Computed values

Calculations on a Si₂O≡Si• defect at the SiO$_{2}$/Si$_{0.75}$Ge$_{0.25}$(001) interface, Si$_{0.75}$Ge$_{0.25}$ pseudomorphic to Si (0.7 Å into the Si0.75Ge0.25 from interface 2, total charge +1, reaction: Si-F → bare Si + F in a nearby bond) with HSE06 (remark: one path at one site in one model; more than one step, with one saddle converged; not checked against measurements) yield a relative energy of the transition state, referenced to the neutral passivated site and a Si$_{0.75}$Ge$_{0.25}$ VBM hole of 3.06 eV.